{"compound": "orthorhombic TiNb5Rh4Cu4Al2", "space_group": "Fmm2", "method": "DFT-LDA", "remark": "doubtful: it includes the strain energy of another functional's geometry", "energy of mixing ΔE_mix (reference states: Ti3Rh2Cu2Al and Nb3Rh2Cu2Al, both in space group Pmm2) [meV/atom]": -3.601}
{"compound": "orthorhombic Ti2NbRh2Cu2Al", "space_group": "Pmm2", "method": "PET-OMAD-S (machine-learned potential)", "remark": "doubtful: it relaxed to a cell whose proportions differ from the given one's by over 8%", "energy of mixing ΔE_mix (reference states: Ti3Rh2Cu2Al and Nb3Rh2Cu2Al, both in space group Pmm2) [meV/atom]": 1.398}